DFT results

Formula  Space group  Theory  Remark  Energy of mixing from HfS2 and HfTe2 in the P-3m1 structure [meV/atom]
Hf4Te5S3  No. 8  HISS  doubtful: it includes the strain energy of another functional's geometry  23.37
Hf2TeS3  P-3m1  r2SCAN+D3(BJ)  -  20.68